Calculated properties

Formula, Symmetry, Functional, Mean electron mass [electron masses]
Sc4GeO8, C2/m, PBEsol, 0.82
Mg2Cd2S3Se, Cm, optB88-vdW, 0.19
ZnAlBSe4, I-4, LDA+U, 0.24
Rb2Mg2PSb, P4mm, PBEsol, 0.17